We ran DFT-r2SCAN on In₂₄VSi₁₁S₃₆ (P1, No. 1) and found that its computed band gap is 0.82 eV.

When Ba₈Sr₂₃ScO₃₂ (P4/mmm, No. 123) is calculated with PBE0, the computed band gap is 0.00 eV.

When Mg8HgBe7Te16 (I-4) is calculated with HSEsol, the computed band gap is 2.74 eV.

When B2 YZn (Pm3̄m, No. 221) (spin polarization neglected) is calculated with DFT-r2SCAN, the computed band gap is 0.00 eV. Experiment gives YZn (Pm-3m) a band gap of 0 eV (a metal, no gap).

We ran DFT-HSE06 on pyrochlore lanthanum stannate and found that its computed band gap is 4.48 eV. As measured, it has a band gap of 4.5 eV (pyrochlore).

We ran DFT-HSE06 on Nb2SbO6F (Imma) and found that its computed band gap is 3.06 eV.

When orthorhombic yttrium tungstate is calculated with DFT-HSE06, the computed band gap is 6.18 eV.

When ZrTi₃In₂N₂ (P3m1, No. 156) is calculated with DFT-r2SCAN, the computed band gap is 0.00 eV.

We ran r2SCAN+rVV10 on NH₄(HF)₃F (R3c, No. 161) and found that its computed band gap is 8.23 eV.

We ran DFT-HSE06 on EuLu2O4 (Pnma) and found that its computed band gap is 2.06 eV.

We ran DFT-HSE06 on Ca₁₆AgSi₇O₃₂ (Cm, No. 8) and found that its computed band gap is 2.14 eV.

When LuBiO₂ (R3̄m, No. 166) is calculated with DFT-r2SCAN, the computed band gap is 0.00 eV.

When cesium thiocyanate (Pnma, No. 62) is calculated with DFT-r2SCAN, the computed band gap is 4.76 eV.

We ran DFT-r2SCAN on YIrO₄ (P2/c, No. 13) and found that its computed band gap is 0.00 eV.

When HfTi₂N₄ (Pnma, No. 62) is calculated with DFT-HSE06, the computed band gap is 0.70 eV.

When InSbS2 (P21/m) is calculated with G0W0 with spin-orbit coupling, the computed band gap is 0.79 eV.